DFT results

Calculations on monoclinic BiK3Cl6 (No. 14) with HSE06 hybrid DFT yield a calculated VBM–CBM gap of 5.15 eV.
Calculations on Ba3SrCa (Cmcm) with r2SCAN meta-GGA yield a calculated VBM–CBM gap of 0.00 eV.